Zn2LaAuTe4 (P2/m)
functional: AM05
remark: doubtful: it includes the strain energy of another functional's geometry
ΔH_f: -0.4 eV/atom

MnFe2Pt2Pd (P4/mmm)
functional: AM05
ΔH_f: -0.1 eV/atom

V3InN (Pm-3m)
functional: MS2
remark: doubtful: it includes the strain energy of another functional's geometry
ΔH_f: -0.5 eV/atom

Mo2GaC (P-6m2)
functional: GGA-PBEsol
ΔH_f: -0.1 eV/atom

HfV3Al2C2 (P3m1)
functional: BLYP
remark: doubtful: it includes the strain energy of another functional's geometry
ΔH_f: -0.6 eV/atom

In2Al2NAs3 (P-4m2)
functional: TM
ΔH_f: -0.2 eV/atom

Cs2TiClBr5 (I4mm)
functional: PET-MAD-S 1.6 (machine-learned potential)
ΔH_f: -1.9 eV/atom

BeHgGeSe4 (I-4)
functional: PBEsol+D3(BJ)
ΔH_f: -0.4 eV/atom

CuNbO3 (P2_1/c)
functional: MACE-MPA-0+D3(BJ) (machine-learned potential)
ΔH_f: -1.9 eV/atom

Fe4CoGa5 (P4/mmm)
functional: r²SCAN
remark: doubtful: it includes the strain energy of another functional's geometry
ΔH_f: 0.1 eV/atom

Re2S2SeTe, atomically thin sheet
functional: r²SCAN
ΔH_f: -0.3 eV/atom

PbZn2SnTe4 (Pmmm)
functional: r²SCAN
ΔH_f: -0.2 eV/atom